Computed values

ScB2O4F (space group Amm2); DFT-r2SCAN; volume: 11 Å³/atom
NaFeS₂ (space group P1); r2SCAN+rVV10; formation energy: -0.8 eV/atom
Ra₂PbSn₂S₅ (space group P-1); r2SCAN+rVV10; magnetic moment: 0.0 μB/atom
Co2MnFe2TiO8 (space group C2/m); r2SCAN+U; calculated band gap: 0.4 eV
Ti₂MnCo (space group Fm-3m); DFT-r2SCAN; shear modulus: 97.2 GPa; Young's modulus: 248 GPa
Cs₂PtS₂ (space group Immm); DD-r2SCANH with spin-orbit coupling; calculated band gap: 2.8 eV
lanthanum triiodide (space group Cmcm); DFT-r2SCAN; density: 5.20 g/cm³; energy above competing phases: -176 meV/atom; cohesive energy: 3.70 eV/atom [observed: density 5.63 g/cm³, cohesive energy 3.67 eV per atom (heats of formation)]
LuBi3O6 (space group R3); r2SCAN+rVV10; magnetic moment: 0.0 μB/atom
La₆OsInGe (space group Immm); DFT-r2SCAN; formation energy: -0.5 eV/atom
PtBe₂ (space group I4/mmm); DFT-PBE; density: 11.18 g/cm³; energy above competing phases: 86 meV/atom; cohesive energy: 4.84 eV/atom; states at Fermi level: 0.44 per eV per atom
Cs₂CoO₃ (space group C2/m); DFT-r2SCAN; volume: 22 Å³/atom
Na₂Au₃TlAs₂ (space group R-3m); DFT-r2SCAN; volume: 24 Å³/atom
CdBeSiO4 (space group I-4); DFT-r2SCAN; magnetic moment: 0.0 μB/atom
marcasite-type RuP2 (space group Pnnm); DD-r2SCANH with spin-orbit coupling; excess of the least direct gap over the band gap by DD-r2SCANH: 0.55 eV
Sc₃SbI₆ (space group P-6); rev-vdW-DF2; volume: 38 Å³/atom
CaScNi₃Si₄ (space group Cmcm); DFT-r2SCAN; volume: 15 Å³/atom
Rb₂BeHfO₄ (space group I-4); r2SCAN+rVV10; density: 5.46 g/cm³; energy above competing phases: 106 meV/atom; cohesive energy: 5.66 eV/atom
BaCu₂Sb₂ (space group I4/mmm); DFT-r2SCAN; formation energy: -0.5 eV/atom
Li5CuAs2 (space group Pmmn); r2SCAN+rVV10; magnetic moment: 0.0 μB/atom
ZrNi3 (space group R-3m); DFT-PBE; density: 8.42 g/cm³; energy above competing phases: 7 meV/atom; cohesive energy: 5.59 eV/atom; states at Fermi level: 0.29 per eV per atom [observed: ZrNi3 (P63/mmc): density 8.3 g/cm³]
BaMgPH (space group P4/nmm); G₀W₀@r2SCAN; calculated excess of the least direct gap over the band gap by G0W0, before the exciton: 0.04 eV
EuTaWB₆ (space group Imm2); DFT-r2SCAN; density: 9.92 g/cm³; energy above competing phases: 74 meV/atom; cohesive energy: 6.64 eV/atom; states at Fermi level: 0.34 per eV per atom
MgMn₂N₂ (space group C2/m); DFT-r2SCAN; density: 5.14 g/cm³; energy above competing phases: -6 meV/atom; cohesive energy: 4.25 eV/atom; states at Fermi level: 0.23 per eV per atom
Zr₃Ni (space group Pm-3n); DFT-r2SCAN; density: 7.08 g/cm³; energy above competing phases: 197 meV/atom; cohesive energy: 5.46 eV/atom; states at Fermi level: 1.29 per eV per atom